We ran r²SCAN+rVV10 shifted to the HSE06 gap on K4La3ScS8 [R-3m] and found that its refractive index at long wavelengths is 2.18, its electronic permittivity is 4.73, its refractive index at 589 nm is 2.29, its birefringence at long wavelengths is 0.127, its birefringence at 589 nm is 0.163 and its Abbe number is 13. When CsAg2IBr2 [P21/m] is calculated with r²SCAN+rVV10 shifted to the HSE06 gap, the refractive index at long wavelengths is 1.97, the electronic permittivity is 3.90, the refractive index at 589 nm is 2.04, the birefringence at long wavelengths is 0.058, the birefringence at 589 nm is 0.080 and the Abbe number is 18. When Bi2MgSe4 [Fd-3m] is calculated with r²SCAN shifted to the HSE06 gap+SOC, the refractive index at long wavelengths is 3.35, the electronic permittivity is 11.3, the refractive index at 589 nm is 4.59, the onset of direct absorption at 1 per μm is 1.87 eV, the computed onset above band gap is 0.56 eV and the onset of direct absorption at 10 per μm is 1.97 eV. When C17H16N2O [P1] is calculated with r²SCAN+rVV10 shifted to the HSE06 gap, the refractive index at long wavelengths is 1.78, the electronic permittivity is 3.16, the refractive index at 589 nm is 1.82, the birefringence at long wavelengths is 0.138, the birefringence at 589 nm is 0.151 and the Abbe number is 28. When Na2SrUTe4 [I-4m2] is calculated with r²SCAN+rVV10 shifted to the HSE06 gap, the refractive index at long wavelengths is 2.60, the electronic permittivity is 6.78, the refractive index at 589 nm is 2.87, the birefringence at long wavelengths is 0.061, the birefringence at 589 nm is 0.554 and the onset of direct absorption at 1 per μm is 1.50 eV. When NaZnZr2F11 [C2/m] is calculated with r²SCAN shifted to the HSE06 gap, the refractive index at long wavelengths is 1.47, the electronic permittivity is 2.16, the refractive index at 589 nm is 1.48, the birefringence at long wavelengths is 0.026, the birefringence at 589 nm is 0.028 and the Abbe number is 81. We ran r²SCAN+rVV10 shifted to the HSE06 gap on C2H5Cl3O [Pca21] and found that its refractive index at long wavelengths is 1.60, its electronic permittivity is 2.55, its refractive index at 589 nm is 1.61, its birefringence at long wavelengths is 0.050, its birefringence at 589 nm is 0.054 and its Abbe number is 58. We ran r²SCAN shifted to the HSE06 gap on Cu2S (dicopper sulfide) [Pnma] and found that its refractive index at long wavelengths is 3.18, its electronic permittivity is 10.1, its refractive index at 589 nm is 3.94, its birefringence at long wavelengths is 0.241, its birefringence at 589 nm is 0.544 and its onset of direct absorption at 1 per μm is 1.77 eV. When KBa2IO6 [R-3] is calculated with r²SCAN shifted to the HSE06 gap, the refractive index at long wavelengths is 1.81, the electronic permittivity is 3.28, the refractive index at 589 nm is 1.84, the birefringence at long wavelengths is 0.011, the birefringence at 589 nm is 0.012 and the Abbe number is 49. When PrBi2O4Cl [P4/mmm] is calculated with r²SCAN shifted to the HSE06 gap, the refractive index at long wavelengths is 2.23, the electronic permittivity is 4.97, the refractive index at 589 nm is 2.32, the birefringence at long wavelengths is 0.111, the birefringence at 589 nm is 0.112 and the onset of direct absorption at 1 per μm is 2.85 eV. We ran r²SCAN shifted to the HSE06 gap on Ba2Cu(PO4)2 [C2/m] and found that its refractive index at long wavelengths is 1.63, its electronic permittivity is 2.67, its refractive index at 589 nm is 1.65, its birefringence at long wavelengths is 0.069, its birefringence at 589 nm is 0.085 and its Abbe number is 44. When Fr(O2)4 [Immm] is calculated with r²SCAN shifted to the HSE06 gap, the refractive index at long wavelengths is 1.99, the electronic permittivity is 3.96, the refractive index at 589 nm is 2.93, the birefringence at long wavelengths is 0.676, the birefringence at 589 nm is 2.197 and the onset of direct absorption at 1 per μm is 1.97 eV. When K2NaCdCl5 [Cmc21] is calculated with r²SCAN+rVV10 shifted to the HSE06 gap, the refractive index at long wavelengths is 1.65, the electronic permittivity is 2.73, the refractive index at 589 nm is 1.68, the birefringence at long wavelengths is 0.021, the birefringence at 589 nm is 0.022 and the Abbe number is 42. When Dy6IrO12 [R-3] is calculated with r²SCAN shifted to the HSE06 gap, the refractive index at long wavelengths is 2.23, the electronic permittivity is 4.97, the refractive index at 589 nm is 2.57, the birefringence at long wavelengths is 0.041, the birefringence at 589 nm is 0.088 and the onset of direct absorption at 1 per μm is 2.22 eV. When Cs3Ce2YSe6 [C2/m] is calculated with r²SCAN+rVV10 shifted to the HSE06 gap, the refractive index at long wavelengths is 2.07, the electronic permittivity is 4.26, the refractive index at 589 nm is 2.13, the birefringence at long wavelengths is 0.063, the birefringence at 589 nm is 0.074 and the Abbe number is 24. When Rb5InI6 [C2/m] is calculated with r²SCAN+rVV10 shifted to the HSE06 gap, the refractive index at long wavelengths is 1.82, the electronic permittivity is 3.31, the refractive index at 589 nm is 1.88, the birefringence at long wavelengths is 0.001, the birefringence at 589 nm is 0.001 and the Abbe number is 18. We ran r²SCAN+rVV10 shifted to the HSE06 gap on C18H18O [P21] and found that its refractive index at long wavelengths is 1.78, its electronic permittivity is 3.16, its refractive index at 589 nm is 1.83, its birefringence at long wavelengths is 0.062, its birefringence at 589 nm is 0.081 and its Abbe number is 18. When Ag2GaAlS4 [I-4] is calculated with r²SCAN shifted to the HSE06 gap, the refractive index at long wavelengths is 2.34, the electronic permittivity is 5.49, the refractive index at 589 nm is 2.46, the birefringence at long wavelengths is 0.055, the birefringence at 589 nm is 0.056 and the onset of direct absorption at 1 per μm is 2.87 eV. When CaMo2O7 [P21] is calculated with r²SCAN shifted to the HSE06 gap, the refractive index at long wavelengths is 1.82, the electronic permittivity is 3.31, the refractive index at 589 nm is 1.86, the birefringence at long wavelengths is 0.040, the birefringence at 589 nm is 0.041 and the Abbe number is 28. We ran r²SCAN+U+rVV10 shifted to the HSE06 gap on Ga2TiF6 [P-3m1] and found that its refractive index at long wavelengths is 2.00, its electronic permittivity is 4.00, its refractive index at 589 nm is 2.14, its birefringence at long wavelengths is 0.278, its birefringence at 589 nm is 0.365 and its onset of direct absorption at 1 per μm is 1.37 eV. When Ti3TeO8 [P1] is calculated with r²SCAN shifted to the HSE06 gap, the refractive index at long wavelengths is 1.86, the electronic permittivity is 3.45, the refractive index at 589 nm is 1.90, the birefringence at long wavelengths is 0.169, the birefringence at 589 nm is 0.190 and the Abbe number is 25. We ran r²SCAN+rVV10 shifted to the HSE06 gap on C16H12NiO12 [P-1] and found that its refractive index at long wavelengths is 1.83, its electronic permittivity is 3.33, its refractive index at 589 nm is 1.88, its birefringence at long wavelengths is 0.502, its birefringence at 589 nm is 0.580 and its Abbe number is 19. When Rb3MnF7 [P4/mbm] is calculated with r²SCAN+U shifted to the HSE06 gap, the refractive index at long wavelengths is 1.53, the electronic permittivity is 2.33, the refractive index at 589 nm is 1.54, the birefringence at long wavelengths is 0.005, the birefringence at 589 nm is 0.005 and the Abbe number is 47. We ran r²SCAN shifted to the HSE06 gap on K2NpTiO6 [Fm-3m] and found that its refractive index at long wavelengths is 2.26, its electronic permittivity is 5.12, its refractive index at 589 nm is 2.38, its Abbe number is 14, its onset of direct absorption at 1 per μm is 3.69 eV and its computed onset above band gap is 0.44 eV.